First-principles data

DFT (r2SCAN) gives Pd₄Au₃Sn₂ (010) (space group C2/m, No. 12) (8.3 Å slab) (remark: doubtful) a density of states within about 0.2 eV of the Fermi level of 0.361 states/eV per atom.

HISS gives BaRh₂Zn₂ (100) (space group I4/mmm, No. 139) (9.0 Å slab) a density of states within about 0.2 eV of the Fermi level of 0.313 states/eV per atom.

SOGGA gives NiAu₄Sn₁₀ (0001) (space group R-3m, No. 166) (19.9 Å slab) a density of states within about 0.2 eV of the Fermi level of 0.468 states/eV per atom.

DFT (PBEsol) gives a thin (0001)-oriented layer of Ni₂Sn₃ (~11 Å thick, outermost Ni replaced by Pd) a density of states within about 0.2 eV of the Fermi level of 0.536 states/eV per atom.

DFT (PBEsol) predicts that a thin (10-10)-oriented layer of Zr₂CoGa₃ (≈9-Å-thick layer with the outermost Ga substituted by Si, indices in the ordered crystal's lattice basis) has a density of states within about 0.2 eV of the Fermi level of 0.924 states/eV per atom.

hybrid DFT (HSE06) gives Mg₂Ir₃Zn₃ (010) (space group Amm2, No. 38) (17.8 Å slab) a density of states within about 0.2 eV of the Fermi level of 0.270 states/eV per atom.

AM05 predicts that Ba₂AuCu (010) (space group Amm2, No. 38) (11.3 Å slab) (remark: doubtful) has a density of states within about 0.2 eV of the Fermi level of 0.750 states/eV per atom.

mBEEF predicts that AgCu₃ (001) (space group Imma, No. 74) (7.4 Å slab) (remark: doubtful) has a density of states within about 0.2 eV of the Fermi level of 0.380 states/eV per atom.

hybrid DFT (HSE06) gives a thin (10-10)-oriented layer of Au₅Al (approximately 13 Å in thickness, {11-20}-oriented in the parent hexagonal frame, copper in place of the outermost gold) a density of states within about 0.2 eV of the Fermi level of 0.308 states/eV per atom.

DFT-LDA gives Mg₄In₃ (0001) (space group P6₃/m, No. 176) (5.3 Å slab) a density of states within about 0.2 eV of the Fermi level of 0.483 states/eV per atom.

r2SCAN+rVV10 gives Ir₄Ni₅ (110) (space group I4/mmm, No. 139) (22.0 Å slab) a density of states within about 0.2 eV of the Fermi level of 1.464 states/eV per atom.

hybrid DFT (HSE06) gives ZrPdSi (space group P-62m, No. 189) a density of states within about 0.2 eV of the Fermi level of 0.313 states/eV per atom.